{"formula": "HfZrO4", "sg": "P21", "case": "Ce on Hf's site, an ordered alloy", "xc": "r²SCAN", "remark": "this charge state isn't settled", "distance from the Ce atom to its nearest neighbour, O (charge +1) [Å]": 2.11, "displacement of the Ce atom from the lattice site (charge +1) [Å]": 0.10, "distance from the Ce atom to its nearest neighbour, O (charge -1) [Å]": 2.21, "displacement of the Ce atom from the lattice site (charge -1) [Å]": 0.12, "distance from the Ce atom to its nearest neighbour, O (charge -3) [Å]": 2.23, "displacement of the Ce atom from the lattice site (charge -3) [Å]": 0.26}